Calculated properties

YNbO4 (yttrium orthoniobate) (I41/amd) was studied in r²SCAN, where its minimum Nb–O interatomic distance equals 1.84 angstrom and its minimum Y–O interatomic distance equals 2.28 angstrom.
Within HSE06, C13H20BNO2 (P-1) is found to have a calculated electronic band gap of 5.1 eV.
Within r2SCAN+SOC, ThCsBS4 (P21/m) is found to have a valence-band spin-splitting energy of 0.00 meV, a VB spin-splitting coefficient α of 0.00 eV Å, an energy separation of the spin-split conduction bands of 0.00 meV and a linear spin-splitting coefficient of the conduction band of 0.00 eV Å.
Within r²SCAN, In4Cu (I4/mmm) is found to have a bare intraband plasma frequency ħω_p of 7.48 eV, a lowest principal unscreened plasma frequency of 6.72 eV, a lowest plasmon energy of 11.52 eV, a negative of the ratio of the real to the imaginary part of the permittivity at 633 nm of 1.5, a solar absorptance of an opaque sample of 17 % and a visible light transmittance of a 10 nm film of 16 %.